Calculated properties

With r²SCAN, we obtain for triclinic V40BeC16 (P1) (no spin) a heat of formation of -0.4 eV per atom.